First-principles data

Calculations on a neutral Al vacancy (V<sub>Al</sub>) (10-fold site) in hexagonal Ba<sub>3</sub>Al<sub>5</sub> [P6<sub>3</sub>/mmc, #194] (32 atoms/cell) with r²SCAN yield a DOS within ~0.4 eV of E<sub>F</sub> of 0.455 states/eV per atom.
With HSE, we obtain for orthorhombic Ca<sub>2</sub>C<sub>3</sub> [Pnnm, #58] a density ρ of 2.249 g/cm³, an average nearest-neighbor distance ⟨d<sub>NN</sub>⟩ of 1.790 Å, an a-axis lattice constant of 5.526 Å, a b-axis length of 7.022 Å, a c-axis length of 4.421 Å and a mean separation ⟨d⟩ between calcium and its 5 closest neighbors of 2.547 Å.
Calculations on the (100) surface of orthorhombic strontium zinc oxide (SrZnO<sub>2</sub>) [Pnma, #62] (thickness t = 5.8 Å) with BEEF-vdW (remark: doubtful: it includes the strain energy of another functional's geometry) yield a surface energy σ of 1.00 J m-2.
With r²SCAN+D3(BJ), we obtain for cubic PdAgZn<sub>2</sub> [Fm-3m, #225] a mean atomic volume of 14.3 Å^3/atom.
Calculations on a neutral Ag vacancy (V<sub>Ag</sub>) (site 4 of 4) in triclinic Ag<sub>7</sub>Cu [P-1, #2] (24 atoms/cell) with DFT-LDA (remark: doubtful: the k-mesh, or the interpolation on it, may be too coarse) yield a DOS within ~0.4 eV of E<sub>F</sub> of 0.259 states/eV per atom.
Calculations on orthorhombic Hf<sub>2</sub>NiC (110) [Cmcm, #63] (thickness t = 13.1 Å) with r²SCAN yield a surface energy σ of 2.71 J m-2.
With BEEF-vdW, we obtain for a Ru dopant on a Pt site (Ru<sub>Pt</sub>) (site 1 of 3) in orthorhombic La<sub>2</sub>Pt<sub>4</sub>CuSi<sub>3</sub> [C222, #21] (site fraction 1/12) (remark: doubtful: it includes the strain energy of another functional's geometry) a substitution energy of 0.29 eV.
With HISS, we obtain for rhombohedral SrRhF<sub>6</sub> (11-20) [R-3m, #166] (thickness t = 7.2 Å) (remark: doubtful: this k-mesh is coarse for a metal) an ionization potential (IP) of 10.41 eV.